formula, space group, case, theory, remark, result
Zn0.65Mg0.35WO4, P2/c, statistically disordered mixed crystal, HSE06, -, "band gap from the valence band maximum to the conduction band edge near k = (0.26, 0.36, −0.25) 4.82 eV; energy gap to the conduction band edge at the Γ point 4.95 eV; band gap from the valence band maximum to the conduction band edge near k = (0.4, 0.29, 0.11) 4.96 eV"
rhombohedral lithium niobite, R3m, "Cl dopant on an O site (ClO), site 3a at 0 0 0.42, in the growth that favours it most", r²SCAN with HSE06 band edges, further charges may be stable, defect formation energy E^f for a mid-gap Fermi level 3.30 eV
monoclinic Pt5RhTe12, C2/m, "vacancy-mediated Te self-diffusion, path: the easiest that leads in all three directions", r²SCAN+rVV10 on a learned potential's paths, -, energy barrier for 3D migration 2.71 eV
A-type lanthanum(III) oxide, -, oxygen–lanthanum divacancy (VO–VLa), HSE06, the host may rearrange around v_La–v_O(+1), transition level ε(+/-) measured from the VBM 1.35 eV; transition level ε(+/-) measured down from the CBM 3.96 eV
CdGe0.375Si0.625As2, I-42d, random alloy, r²SCAN+rVV10, -, volume 24.1 Å^3/atom
2H-gallium monoarsenide, -, "Mg dopant on a Ga site (MgGa), in the growth that favours it most", r²SCAN with HSE06 band edges, -, defect formation energy E^f for a mid-gap Fermi level 0.24 eV
tetragonal Cd3BeS4, I-42m, "Ni dopant on a Cd site (NiCd), site 2a at 0 0 0", r²SCAN with HSE06 band edges, -, zero-phonon line (ZPL) for hole capture at q = -1 2.21 eV; E_rel (h⁺ capture at q = -1) 0.33 eV; mean phonon energy ħω for hole capture at q = -1 36 meV; lower bound on the Huang–Rhys factor S for hole capture in charge state -1 9.1; crossing-point barrier for nonradiative multiphonon hole capture by the center in charge state -1 2.73 eV; peak emission energy E_em for hole capture at charge -1 (if radiative) 1.88 eV
CsOH·2H2O, Pca21, "(010) surface, ending in O over H, from the bulk band edges", HSE06, -, ionization energy 6.79 eV